DFT results

the hexagonal C(0001)/Pt(111) interface was studied in r2SCAN+rVV10, where its work of separation equals 0.599 J/m^2, its shortest distance across the interface equals 3.28 Å and its ΔΦ (C relative to Pt) equals -1.57 eV.
the ZnTe(110)/Ta2O5(100) interface was studied in r2SCAN+rVV10, where its work of separation equals 0.272 J/m^2, its shortest distance across the interface equals 2.06 Å and its interface dipole equals -0.187 eV.
Within r2SCAN+rVV10, the Te(10-10)/AlAs(100) interface is found to have a work of separation of 1.34 J/m^2, a shortest distance across the interface of 2.56 Å and an interface dipole of -1.09 eV.
the monoclinic MoO2(010)/YPd3(100) interface, coincidence cell 3 was studied in r2SCAN+rVV10, where its work of separation equals 1.98 J/m^2, its shortest distance across the interface equals 2.07 Å and its ΔΦ (MoO2 relative to YPd3) equals 2.44 eV.